Computed values

We ran HSE06 on r²SCAN geometries on an O atom (bonded to 4 In; 3.72 Å from the defect) at interstitial H (charge +1; as a hydroxyl; nearest metals Zn at 2.4 Å, Zn at 2.5 Å, Ga at 2.6 Å, In at 2.8 Å and Zn at 2.8 Å) in amorphous InGaZnO4 (cooled at 270 K/ps) (remark: such values missed their lab check; a learned potential made the glass; includes a lasting rearrangement of the glass) and found that its ¹⁷O QCC (C_Q) is 2.25 MHz.
We ran HSE06 on the Pd_Si defect in diamond cubic Si (space group Fd-3m) (charge +1, spin 1/2, about C3v symmetry, nucleus: Pd with 4 Si at 2.38 to 2.40 Å, part of the defect, 2.4 Å from the atom with the most spin) and found that its Voronoi spin population of the atom is 0.182 electrons, its p-orbital spin population in the atom's PAW sphere is 0.038 electrons and its atomic d spin population ρd (PAW sphere) is 0.038 electrons.